| Compound | System | Theory | Remark | Energy difference between heaped or upright and flat-lying structures (former minus latter) [eV] |
|---|---|---|---|---|
| Mg_4 on clean monoclinic HfO<sub>2</sub>(-111) | unreacted with the surface | rev-vdW-DF2 | the same calculation in r2SCAN+rVV10 missed its lab check; the flat form isn't level | 0.33 |
| Nb_5 on clean tetragonal W<sub>2</sub>N(001) (β-Mo<sub>2</sub>N structure) | unreacted with the surface | PBEsol | the same calculation in r2SCAN+rVV10 missed its lab check; rests on an intact structure that is metastable against reacting with the surface; the surface is metastable, as it has a lower form | 0.19 |
| Sn_2/θ-TaN(0001) with 1 ML NH occupying the next N sites | unreacted with the surface | r2SCAN+rVV10 | this method missed its lab check; the program warned about an electronic state; the slab's magnetism may be an artefact; an idealized termination | 0.50 |
| 6-atom copper nucleus on the clean InP(110) surface | unreacted with the surface | PBEsol | the same calculation in r2SCAN+rVV10 missed its lab check; may include a change of the surface itself; an atom lies within the surface; the two forms lie at unlike depths, so it's no preference of shape; rests on an intact structure that is metastable against reacting with the surface; the flat form isn't level | 0.47 |